Computed values

r²SCAN+rVV10 predicts that Ru_3 on clean α-MoO$_3$(010) (lowest-energy non-flat-lying structure) (remark: an atom lies within the surface) has a shortest Ru-Ru distance in the cluster of 2.46 Å, a closest contact with a surface O atom of 1.94 Å, a cluster charge by Bader (QTAIM) partitioning of 2.40 e, a μ$_{spin}$(cluster), Hirshfeld of 1.9 μ_B and an energy to detach the cluster from the support with its shape held frozen (positive if bound) of 8.07 eV.